{"compound": "TaLa2MgO6", "space_group": "R-3", "system": "-1% isotropic strain within the (11-20) plane", "method": "DFT-r2SCAN", "volume [A^3/atom]": 12.5}
{"compound": "InAu2Gd2", "space_group": "P4/mbm", "method": "DFT-HSE06", "mean density of states in a window of roughly ±0.2 eV centred on E_F [states/eV per atom]": 0.401, "spin polarization near the Fermi level [%]": -11.89, "largest atomic spin magnetic moment [μB]": 7.208}
{"compound": "GaAgSO", "space_group": "Pc", "system": "ordered P1 structure with 50% unlike-atom pairs", "method": "evGW@r²SCAN", "calculated bandgap energy [eV]": 1.88}
{"compound": "PdRhAs", "space_group": "P4/nmm", "method": "HISS", "K_0 [GPa]": 177}
{"compound": "K2CdCl4", "space_group": "C2/m", "method": "DFT-PBEsol", "remark": "doubtful", "harmonic average of the effective mass of holes over crystal directions [m_e]": 1.378}
{"compound": "Hg5ZnBe2S8", "space_group": "C2", "method": "MACE-MPA-0 (machine-learned potential)", "ΔE_f [eV per atom]": -0.42}
{"compound": "Ga12Zr", "space_group": "Fm-3m", "method": "DFT-HSE06", "remark": "without LO-TO splitting", "top zone-centre optical mode [cm⁻¹]": 320}
{"compound": "Al5N3As2", "space_group": "C2", "method": "DFT-PBEsol", "ΔE_f [eV per atom]": -0.82}
{"compound": "BiNbTi", "space_group": "P4/nmm", "method": "SCAN+rVV10", "ΔE_f [eV per atom]": -0.11}
{"compound": "Al2In3Sb2As3", "space_group": "Imm2", "method": "PET-OMat-S (machine-learned potential)", "volume [A^3/atom]": 29.6}
{"compound": "CoCu2Ca2O2S2", "space_group": "I4/mmm", "system": "constrained to the Sr2Cu2CoO2S2 lattice", "method": "DFT-HSE06", "net magnetization [Bohr magnetons per atom]": 0.30}
{"compound": "V2MoNi", "space_group": "P4/mmm", "method": "PET-OMat-S (machine-learned potential)", "polycrystalline shear modulus in the Voigt-Reuss-Hill approximation [GPa]": 73.84, "Young's modulus (Voigt–Reuss–Hill average) [GPa]": 196.9, "c11 [GPa]": 302.2, "c12 [GPa]": 127.5, "c13 [GPa]": 161.9, "c33 [GPa]": 264.2}
{"compound": "BiAlBa6Sb", "space_group": "P-6", "method": "SevenNet-0 (machine-learned potential)", "remark": "doubtful: it relaxed to a cell whose proportions differ from the given one's by over 8%", "polycrystalline shear modulus in the Voigt-Reuss-Hill approximation [GPa]": 7.75, "Young's modulus (Voigt–Reuss–Hill average) [GPa]": 20.76, "c11 [GPa]": 32.34, "c12 [GPa]": 18.93, "c13 [GPa]": 16.23, "c33 [GPa]": 27.71}
{"compound": "Mo2TiSi2C5", "space_group": "P3m1", "method": "DFT-PBEsol", "volume [A^3/atom]": 11.7}
{"compound": "Ag3MnSe4", "space_group": "I-42m", "system": "spin-restricted", "method": "DFT-PBEsol", "lattice parameter a [angstrom]": 5.851, "cell length c [angstrom]": 10.96, "density ρ [g/cm3]": 6.144, "nearest-neighbor distance averaged over all atoms [angstrom]": 2.355}
{"compound": "Cd5BeTe6", "space_group": "P3m1", "method": "DFT (LDA)", "electron effective mass m* [m_e]": 0.07}
{"compound": "AgBGe4N4", "space_group": "P-43m", "method": "BLYP", "electron effective mass m* [m_e]": 0.71}
{"compound": "Al5In2P3As4", "space_group": "R3m", "method": "PET-OMat-S (machine-learned potential)", "remark": "without LO-TO splitting", "top zone-centre optical mode [cm⁻¹]": 433}
{"compound": "AlGa3As3Sb", "space_group": "R3m", "method": "SCAN", "remark": "doubtful: the gap is so narrow that the bands may be crossed or inverted", "calculated E_g^dir [eV]": 0.032}
{"compound": "Al2ZnCo", "space_group": "Cmcm", "method": "HSE03", "remark": "doubtful", "volume [A^3/atom]": 14.1}
{"compound": "V4Mn", "space_group": "I4/m", "method": "MACE-MPA-0 (machine-learned potential)", "ΔE_f [eV per atom]": -0.14}
{"compound": "Cu2PtAg", "space_group": "P2/c", "system": "+1% isotropic strain within the (001) plane", "method": "PET-MAD-S 1.6 (machine-learned potential)", "ΔE vs. the undeformed cell [meV per atom]": 2.289, "average in-plane stress (tensile positive) [GPa]": 2.492}
{"compound": "CoSeCl", "space_group": "C2/m", "method": "rVV10", "remark": "doubtful", "electron effective mass m* [m_e]": 0.68}
{"compound": "Sn2TiS4Se2", "space_group": "Cm", "system": "constrained to the ZrSn2S4Se2 lattice", "method": "CAM-B3LYP", "calculated E_g^dir [eV]": 4.178}
{"compound": "Ga2Y2Se", "space_group": "R-3m", "system": "+3% isotropic strain within the (0001) plane", "method": "PET-MAD-S 1.6 (machine-learned potential)", "ΔE vs. the undeformed cell [meV per atom]": 17.68, "average in-plane stress (tensile positive) [GPa]": 3.855}
{"compound": "Ni11Si5", "space_group": "Pm-3m", "method": "DFT-PBEsol", "volume [A^3/atom]": 10.5}
{"compound": "InNb2Ti", "space_group": "P4_2/mmc", "method": "DFT-r2SCAN", "volume [A^3/atom]": 18.5}
{"compound": "NbKO3", "space_group": "Pm-3m", "system": "at 4 gigapascals", "method": "WC", "remark": "doubtful", "harmonic average of the effective mass of holes over crystal directions [m_e]": 1.438}
{"compound": "CaIn5O8", "space_group": "F-43m", "method": "DFT-HSE06", "mean density of states in a window of roughly ±0.4 eV centred on E_F [states/eV per atom]": 0.077}
{"compound": "C14H8Se2", "space_group": "P2_1/c", "method": "r²SCAN+D3(BJ)", "remark": "doubtful: two programs disagree under rVV10", "electron effective mass m* [m_e]": 2.16}
{"compound": "Co3Rh2", "space_group": "I4/mmm", "method": "MVS", "mean density of states in a window of roughly ±0.2 eV centred on E_F [states/eV per atom]": 1.096, "spin polarization near the Fermi level [%]": -48.60, "largest atomic spin magnetic moment [μB]": 2.019}
{"compound": "IrPTe", "space_group": "Pmn2_1", "method": "WC", "remark": "doubtful: it includes the strain energy of another functional's geometry", "ΔE_f [eV per atom]": -0.51}